Simulation summary

Al₂Ge₂O₇ [P2₁/m], silicon replacing germanium (site 1 of 2), 1/8 substitution by HSE06 -> computed widest gap near the Fermi level 5.105 eV, computed gap between filled and empty levels 5.105 eV
GaAl₆BN₈ [P-4m2] by HSE06 -> computed widest gap near the Fermi level 4.467 eV, computed gap between filled and empty levels 4.467 eV
TeSe₅ [C2] by PBEsol -> computed widest gap near the Fermi level 0.264 eV, computed gap between filled and empty levels 0.264 eV
InGaAsSb [P1], neutral As-on-Ga antisite (next to 3 As and 1 Sb), 32-atom cell by LC-ωPBE+SOC (remark: doubtful: the result may have an error that comes from the set-up or the analysis) -> computed widest gap near the Fermi level 3.616 eV, computed gap between filled and empty levels 3.616 eV
scheelite-type strontium molybdate(VI) by HSE12 -> computed widest gap near the Fermi level 5.676 eV, computed gap between filled and empty levels 5.676 eV
bismuth orthotantalate (BiTaO₄) [Pnc2] by HISS -> computed widest gap near the Fermi level 5.122 eV, computed gap between filled and empty levels 5.122 eV; vs expt.: BiTaO4 (phase not stated): band gap = 2.7 eV
Sc₃GaAl₂N₆ [P-3m1], neutral missing scandium atom (site 1 of 2), 48-atom host supercell by r2SCAN (remark: doubtful: the moment doesn't fit the electron count, so bands are partly filled on this k-mesh) -> computed widest gap near the Fermi level 1.331 eV, computed gap between filled and empty levels 0.000 eV
stannite copper cadmium tin selenide [I-42m], lead replacing copper, 1/8 substitution by WC -> computed widest gap near the Fermi level 0.287 eV, computed gap between filled and empty levels 0.000 eV; vs expt.: undoped Cu2CdSnSe4 (tetragonal, I-42m): band gap = 0.89 eV